crystal  symmetry  system  method  result
LaFCl2  R3m  at 2 GPa  r2SCAN+D3(BJ)  hole mass (harmonic mean over directions) 0.965 m_e
Hf1 S1 Se2 Ta1 Te1  Pm  biaxial ε∥ = +2.4%, (001) plane  r2SCAN+rVV10  calculated band gap 0.00 eV